Simulation summary

formula & case & functional & remark & activation energy of the defect's diffusivity (charge +1, 100 to 400 °C) [eV] & log10 of the diffusivity's Arrhenius prefactor in cm²/s (charge +1, 100 to 400 °C) \\
\hline
amorphous gallium zinc oxide (Ga:Zn = 1:5 in atomic ratio) with interstitial hydrogen & independent structural model 3 with 150 atoms & HISS + transition-state theory with r2SCAN prefactors & a learned potential made the glass; the activation energy is too high, to judge by measurements & 1.16 & -1.4 \\